Calculated properties

At the GGA-PBEsol level, InAl2BN4 (space group P2/m) shows a heat of formation of -0.25 eV per atom. At the GGA-PBEsol level, Fe₄IrIn₅ (space group P4/mmm, #123) shows a heat of formation of 0.22 eV per atom. At the PET-OMat-S (machine-learned potential) level, URhIn (space group P-62m, #189) (remark: doubtful: it relaxed to a cell whose proportions differ from the given one's by over 8%) shows a heat of formation of -0.31 eV per atom. At the r²SCAN level, Rb2ScSbSe4 (space group P2/m) shows a heat of formation of -1.32 eV per atom. According to SevenNet-0 (machine-learned potential), MnPt₂Al₄ (space group R-3m, #166) has a heat of formation of -0.84 eV per atom. At the GGA-PBEsol level, MnFeCu₂Te₄ (space group P-42m, #111) shows a heat of formation of -0.05 eV per atom. According to GGA-PBEsol, Sr₂MgHg₃ (space group Cm, #8) has a heat of formation of -0.49 eV per atom. According to r²SCAN, CuGeF6 (space group P-3) (remark: doubtful) has a heat of formation of -2.12 eV per atom. At the r2SCAN+rVV10 level, V7Ge (space group Pm-3) shows a heat of formation of -0.22 eV per atom. At the HSE level, NaLi2AcP2 (space group P-3m1) shows a heat of formation of -1.02 eV per atom. At the GGA-PBEsol level, Fe₅CoGa₂ (space group Pbam, #55) shows a heat of formation of -0.14 eV per atom. At the TPSS level, Pb₅S₂SeTe₂ (space group R-3m, #166) (remark: doubtful: it includes the strain energy of another functional's geometry) shows a heat of formation of -0.50 eV per atom.